Simulation summary

Within r2SCAN+U, rubidium hexafluoronickelate(IV) (space group #225) (T = 300 K) is found to have a third- to second-order force ratio F<sub>3</sub>/F<sub>2</sub> in percent at classical thermal displacements of 19, a percentage share of four-phonon interactions in the scattering of heat-conducting phonons of 29 and a coherences' conductivity κ<sub>C</sub> as a percentage of total lattice thermal conductivity of 11. Within r2SCAN+U, chromium difluoride (space group #14) (T = 300 K) is found to have a third- to second-order force ratio F<sub>3</sub>/F<sub>2</sub> in percent at classical thermal displacements of 22, a percentage share of four-phonon interactions in the scattering of heat-conducting phonons of 17 and a coherences' conductivity κ<sub>C</sub> as a percentage of total lattice thermal conductivity of 6. Ho(SeO<sub>3</sub>)F (space group #14) (T = 300 K) was studied in DFT-r2SCAN, where its third- to second-order force ratio F<sub>3</sub>/F<sub>2</sub> in percent at classical thermal displacements equals 15, its percentage share of four-phonon interactions in the scattering of heat-conducting phonons equals 6 and its coherences' conductivity κ<sub>C</sub> as a percentage of total lattice thermal conductivity equals 10. Within r2SCAN+rVV10, InSiTe<sub>3</sub> (space group #162) (T = 600 K) is found to have a third- to second-order force ratio F<sub>3</sub>/F<sub>2</sub> in percent at classical thermal displacements of 26, a percentage share of four-phonon interactions in the scattering of heat-conducting phonons of 12 and a coherences' conductivity κ<sub>C</sub> as a percentage of total lattice thermal conductivity of 13.